Simulation summary

We ran ωB97X-D3(BJ) on gaseous Ta(NEt)Br3⁺ (doublet, cation of: tribromo(ethylimido)tantalum) and found that its largest ∠Br–Ta–N is 108 °.